First-principles data

Compound	Symmetry	Method	Remark	Density of states within about 0.2 eV of the Fermi energy [states/eV per atom]	Spin polarisation near the Fermi level [%]	G<sub>VRH</sub> [GPa]	Hill-averaged Young's modulus [GPa]	Elastic stiffness constant C<sub>11</sub> [GPa]	Elastic stiffness constant C<sub>12</sub> [GPa]
Gd<sub>3</sub>ScO	Pm-3m	AM05+U	not the ground state	0.942	-15.28	39.47	99.14	102.8	50.12